Computed values

crystal  symmetry  system  method  remark  result
Hf3ZrPt4Al2Bi2  No. 5  -  PET-MAD-S 1.6 (machine-learned potential)  -  formation energy -0.9 eV per atom
CaMgAuIn  -  thin (110)-oriented layer, about 12 Å thick (on the ordered crystal's own axes), with Cd for the outermost In  HSE06  -  work function 3.8 eV
C40 vanadium disilicide  No. 180  (11-20) facet, 5.3 Å film  HSE06  doubtful: it includes the strain energy of another functional's geometry  surface energy 2.4 J/m²
Co2NiSi3  -  (11-20) film, about 8 Å thick ({110} on the underlying cubic axes)  LDA  -  theoretical band gap 0.0 eV
Ba2CuSi2O7  No. 113  Bi_Si, 1 in 8  B3LYP  doubtful  theoretical widest gap near the Fermi level 2.297 eV
K2Sb2STeSe2  No. 1  -  r2SCAN  -  electron effective mass 0.32 electron masses
Mg3MoN3  No. 63  (001) facet, 4.4 Å film  r2SCAN  -  electron affinity 2.8 eV
HgZn2Se3  No. 9  -  r2SCAN  -  hole mass (harmonic mean over directions) 0.202 m_e